First-principles data

## clean GaSb(110) surface, reaction Bi (adatom) + Sb (top layer) → Bi (top layer) + Sb (adatom) (incorporation of an adatom), 1.58 nm² supercell
r2SCAN+rVV10 results
remark: not checked against measurements
incorporation energy ΔE (exothermic negative): 0.25 eV

## clean GaAs(110) surface, reaction Te (adatom) + As (top layer) → Te (top layer) + As (adatom) (incorporation of an adatom), 1.35 nm² supercell
HSE06-D3(BJ)//r2SCAN+rVV10 results
remark: not checked against measurements
incorporation energy ΔE (exothermic negative): 0.11 eV

## clean Si(001)-2x1, As top layer, reaction Bi (adatom) + As (top layer) → Bi (top layer) + As (adatom) (incorporation of an adatom), 2.36 nm² supercell
r2SCAN+rVV10 results
remark: not checked against measurements
incorporation energy ΔE (exothermic negative): 0.61 eV

## clean InAs(110), reaction Sn (adatom) + In (top layer) → Sn (top layer) + In (adatom) (incorporation of an adatom), 1.57 nm² cell
rev-vdW-DF2//r2SCAN+rVV10 results
remark: not checked against measurements
incorporation energy ΔE (exothermic negative): -0.54 eV